Simulation summary

[PBEsol] orthorhombic Hf₃AlN in Cmcm: average volume per atom = 16 Å³/atom
[HSE06] monoclinic VNiGe in P2₁/m, (001) face, film thickness 13.4 Å (remark: doubtful: it includes the strain energy of another functional's geometry): surface energy σ = 3.2 J/m2
[PBEsol] Rb2CaThSe4 in P2/m, neutral Se vacancy (next to 1 Ca and 2 Th), 32-atom cell: theoretical largest gap near EF = 1.807 eV, theoretical highest occupied to lowest unoccupied eigenvalue gap = 0.054 eV
[LDA] tetragonal Sc₂Cu₂In in P4/mbm, (100) face, film thickness 10.7 Å: work function Φ = 3.7 eV
[PBEsol] M-type lutetium tantalate in C2/c: theoretical largest gap near EF = 3.892 eV, theoretical highest occupied to lowest unoccupied eigenvalue gap = 3.892 eV
[HSE06+D3(BJ)] In3Te4 in R-3m, Bi substituting for In (site 1 of 2), 1 in 12: average DOS within approximately ±0.4 eV of the Fermi level = 0.247 states/eV per atom
[PET-OMAD-S (machine-learned potential)] rhombohedral Y₄Zn₃Sn in R3̄m, (101̄0) face, film thickness 7.3 Å: surface energy σ = 1.1 J/m2
[r2SCAN+rVV10] monoclinic NbTi₂Te₆ in C2/m: theoretical bandgap energy = 0.0 eV
[HSEsol] orthorhombic Sc₂NiPtSe₇ in Imma: theoretical bandgap energy = 0.0 eV
[HSE06] RbICl6 in R-3m: theoretical bandgap energy = 2.9 eV
[PBEsol] trigonal IrCu₃Al₆ in P3m1: lowest optical phonon frequency at Γ (imaginary shown as negative) = 80.01 cm⁻¹
[r2SCAN] Co2Ag3Cu3 in C2/m: net magnetization = 0.5 μB/atom
[HSE06] monoclinic TaWMo₂N₄ in C2: average DOS within approximately ±0.4 eV of the Fermi level = 0.424 states/eV per atom
[r2SCAN+D3(BJ)-ATM+SOC] KGaH2 in Cmcm, (001) surface, 18.0 Å film: ionisation energy = 2.8 eV
[PBEsol] orthorhombic SRO (SrRuO₃) in Imma: net magnetization = 0.4 μB/atom; vs measured: SrRuO3 (perovskite): saturation moment per atom = 0.32 μB (approximate, ground state)
[LDA] SnGe5S4Se8, sheet: CBM depth below vacuum = 5.9 eV
[TPSS] rhombohedral InGa₆As₇ in R3, antimony-on-arsenic substitution (site 2 of 3), 1 of 14 replaced (remark: doubtful: it includes the strain energy of another functional's geometry): substitution energy E_sub = 0.6 eV
[EV93] HfZrS2Se2, Te substituting for S (next to 2 Hf and 1 Zr) in a sheet, 1 in 12: CBM depth below vacuum = 4.6 eV
[HSE06] La8Ge5As in I-4, neutral La vacancy (site 1 of 2), 28-atom cell: average DOS within approximately ±0.4 eV of the Fermi level = 0.396 states/eV per atom
[optB88-vdW] BaCu2GaS4 in I-42m, neutral C interstitial, 32-atom cell: average DOS within approximately ±0.4 eV of the Fermi level = 0.332 states/eV per atom
[SevenNet-0 (machine-learned potential)] tetragonal NiRhAgCu₃ in I4/mmm: bulk modulus B0 = 154 GPa
[PET-OMat-S (machine-learned potential)] monoclinic ScAlN₂ in P2/m, neutral hydrogen interstitial, 24-site supercell, all Δμ = 0 relative to the elemental phases: defect formation enthalpy ΔHf = 1.9 eV
[HSE06] hexagonal BaPtZn in P6₃/mmc: average DOS within approximately ±0.2 eV of the Fermi level = 0.359 states/eV per atom
[r2SCAN] Cu2Si in P-62m, neutral Cu-on-Si antisite (site 1 of 2), 27-atom cell: average DOS within approximately ±0.4 eV of the Fermi level = 0.253 states/eV per atom
[r2SCAN] MoCo3Si3Ge in P1: E_form = -0.2 eV per atom
[r2SCAN] SnBiSbTe₄, neutral tellurium-on-antimony antisite in a sheet, simulation box of 28 atoms: separation of the outermost nuclei along the surface normal = 11.29 Å, average outward relaxation of the first-neighbor shell around the defect = 0.139 Å, maximum change in position of a host atom = 0.468 Å
[r2SCAN] Si2CGe in Pmc21: cell parameter a = 3.451 Å, unit-cell parameter b = 6.095 Å, unit cell dimension c = 11.42 Å
[PBEsol] BaAgSb, (100) film, about 7 Å thick (on the ordered crystal's own axes): work function Φ = 3.3 eV
[PBEsol] orthorhombic PdCu₂Se₄ in Imma, neutral missing palladium atom, 28-site supercell, all Δμ = 0 relative to the elemental phases: defect formation enthalpy ΔHf = 2.1 eV
[r2SCAN] tetragonal Sc₂BiO in P4/nmm, neutral missing scandium atom (10-fold site), simulation box of 32 atoms: average outward relaxation of the first-neighbor shell around the defect = 0.188 Å, maximum change in position of a host atom = 0.188 Å
[HSE06] rock-salt CaO in Fm-3m, As substituting for O, 1 in 16 (remark: doubtful: it includes the strain energy of another functional's geometry): substitution energy E_sub = 8.4 eV
[r2SCAN] Rb2GeF6 in P63mc, neutral F vacancy (5-fold site), 36-atom cell: average outward relaxation of the first-neighbor shell around the defect = -0.168 Å, maximum change in position of a host atom = 0.240 Å